With r2SCAN meta-GGA, we obtain for the (11-20) surface of TiHf2NbC4 in R3m (6.4 Å film) a mean distance to the nearest neighbour of 2.084 Å, a distance between the film's outermost nuclei of 4.735 Å and a shortest distance between two atoms of 2.016 Å.
With HSE06 hybrid DFT, we obtain for a La-on-Gd substitution (LaGd) in M-type gadolinium tantalate (substituted fraction x = 1/4) (remark: doubtful: it includes the strain energy of another functional's geometry) a substitution energy of -0.01 eV.
With HISS, we obtain for a (10-10) film of MoVC2 (about 10 Å thick) a work function of 4.69 eV.
Calculations on a neutral vacancy on the Ir sublattice (VIr) in Mg₄IrPdIn₂ in P6̄m2 (calculated in a cell of 32 atoms) with HSE06 hybrid DFT yield a density of states within about 0.4 eV of the Fermi level of 0.356 states/eV per atom.
Calculations on a (100)-oriented LaCuCoP₂ surface in I4̄m2 (film 7.9 angstroms in thickness) with HSEsol (remark: doubtful: it includes the strain energy of another functional's geometry) yield a surface energy of 1.28 J/m2.
With vdW-DF-cx, we obtain for a (100)-oriented LaRuIrGa₂ surface in I4̄m2 (film 6.5 angstroms in thickness) a density of states within about 0.2 eV of the Fermi level of 0.701 states/eV per atom.
Calculations on ScMnFeCoC in Pmmm with HSE06 hybrid DFT yield a calculated band gap of 0.00 eV.
With optB88-vdW, we obtain for an As-on-N substitution (AsN) in δ′-niobium mononitride (substituted fraction x = 1/18) (remark: doubtful: it includes the strain energy of another functional's geometry) a substitution energy of 5.41 eV.